DFT results

r²SCAN predicts that LiBeP [P4/nmm] has a non-SOC r2SCAN band gap of 1.52 eV.
r2SCAN+rVV10 gives C11H12F6 [P-1] a distance between the nearest carbon and hydrogen atoms of 1.08 Å, a closest C–C contact distance of 1.35 Å and a distance between the nearest carbon and fluorine atoms of 1.35 Å.